Q: What does r²SCAN on r²SCAN+rVV10 geometries give for a Cl atom (bonded to W) of intact adsorbed WCl5 on adsorbate-free Al (111) facet (areal coverage of 0.91 per square nanometer) (remark: may be in another magnetic state)?
A: The Bader charge of Cl (ground state) is -0.54 e.